Calculated properties

Formula  Symmetry  Case  Method  Remark  Density of states within about 0.2 eV of the Fermi level [states/eV per atom]
CaMg5Cu2  Immm  (100) surface, 10.2 Å film  HSE06  doubtful  0.535
hexagonal Nb2RhAl3  P63/mmc, No. 194  (10-10) face, slab thickness = 4.5 Å  r2SCAN+SOC  -  0.993
ZrNb2C2  -  (100) surface slab, roughly 10 angstroms thick, using the ordered phase's crystallographic axes, outermost carbon atoms replaced by silicon  HISS  -  0.330
orthorhombic Ta5Pd  Cmmm, No. 65  (010) face, slab thickness = 6.7 Å  r2SCAN  doubtful  1.272
monoclinic Mg8Rh2Au  C2/m, No. 12  (001) face, slab thickness = 18.5 Å  r2SCAN+SOC  -  0.410
orthorhombic Hf5Zn  Cmmm, No. 65  -  HISS  -  0.638
Cs2WBr6  Fm-3m  -  r2SCAN+D3(BJ)-ATM  -  1.328
hexagonal Sc3CoIn3Ge2  P-62m, No. 189  (10-10) face, slab thickness = 12.1 Å  HSE06  -  0.369